Calculated properties

LuSeO3F(010) (P2_1/m), t_film = 10.3 Å; HSE06; E_vac − E_VBM 7.58 eV
CdIn4Sb4S(11-20) (R3m), t_film = 9.1 Å; LDA; E_vac − E_VBM 4.92 eV
KMoPO5Cl(100) (P4/nmm), t_film = 9.7 Å; HISS; E_vac − E_VBM 7.44 eV
YTlSSe (P63mc), (11-20) surface, 10.1 Å film; HISS; E_vac − E_VBM 4.77 eV
YFBr2, tellurium substituting for bromine (TeBr) in a sheet, on 1 of 18 sublattice sites; PBEsol; E_vac − E_VBM 6.42 eV
GaAlSe3 (C2/m), free-standing 2D crystal, 1-layer slab; r²SCAN+D3(BJ); E_vac − E_VBM 6.49 eV
SrZnBiH (P3m1), (11-20) surface, 13.5 Å film; r²SCAN+D4; E_vac − E_VBM 4.38 eV
LaRhGeO(100) (P4/nmm), t_film = 4.1 Å; HSE06 (remark: doubtful: the k-points may have missed a band edge, or a crossing of bands); E_vac − E_VBM 4.43 eV
NaLi2Sb (Fm-3m), (110) surface, 21.5 Å film; r²SCAN+rVV10; E_vac − E_VBM 3.92 eV
Sc2TiO5(001) (Cmcm), t_film = 10.0 Å; HSE06; E_vac − E_VBM 8.39 eV
perovskite InCrO3(100), t_film = 5.4 Å; HSE06 (remark: not the ground state); E_vac − E_VBM 6.21 eV
MgTl2SiTe4 (I-42m), (100) surface, 8.3 Å film; HSE06; E_vac − E_VBM 5.92 eV
Mg2Zn2Se3Te(010) (Cm), t_film = 8.3 Å; PBEsol; E_vac − E_VBM 5.84 eV
magnesium metagermanate, (110)-oriented slab, thickness of about 8 Å, with substitution of the outermost O by S; r2SCAN; E_vac − E_VBM 6.15 eV
SrMg2O3(100) (Immm), t_film = 6.7 Å; HSE06; E_vac − E_VBM 5.35 eV
Rb2MgHF3(100) (Immm), t_film = 8.1 Å; PBEsol; E_vac − E_VBM 4.40 eV
hexagonal indium(III) nitride(10-10), t_film = 6.1 Å; r2SCAN; E_vac − E_VBM 5.27 eV
MgB2C2(001) (Pnnm), t_film = 6.9 Å; r²SCAN+D3(BJ); E_vac − E_VBM 5.15 eV
HgSbTeI (Cm), (010) surface, 4.2 Å film; PBEsol; E_vac − E_VBM 4.98 eV
Cd4HgS2Se3(11-20) (R3m), t_film = 4.2 Å; HSE12; E_vac − E_VBM 6.46 eV
YAlN2 (Pna21), (100) surface, 11.9 Å film; r2SCAN; E_vac − E_VBM 3.22 eV
stannous oxide (Pca2_1), free-standing 2D crystal, 2 monolayers; HSE06; E_vac − E_VBM 5.60 eV; vs expt.: SnO (P4/nmm): ionisation energy 4.65 eV (film, p-type, measured in air, photoelectron spectroscopy in air)
ordered Cs0.6Rb0.4I(100) (C2/m), t_film = 7.6 Å; PBEsol; E_vac − E_VBM 4.71 eV
HfZr2S3Se3 (R3), free-standing 2D crystal, 1-layer slab; rVV10; E_vac − E_VBM 5.98 eV